Within r2SCAN on r2SCAN+rVV10 geometries, a free-standing (-111) film of 6 cation layers cut from monoclinic (P21/c) ZrO2 (with 2 H2O taken up on each face, doped with 1 Al for Zr and 1 interstitial H per 44 Å² cell, dopants in the middle layers) (remark: not checked against measurements; sensitive to the arrangement of H) is found to have a magnitude of the change on doping in the vacuum-level step of 0.25 eV.
Within LDA on r2SCAN+rVV10 geometries, a free-standing (-111) slab of monoclinic (P21/c) ZrO2 with 6 cation layers (H2O-covered faces (2 per face), doped with 2 Gd on Zr sites and 1 O vacancy per 44 Å² cell, dopants at the film center) (remark: not checked against measurements; sensitive to the arrangement of H) is found to have a magnitude of the change on doping in the vacuum-level step of 0.43 eV.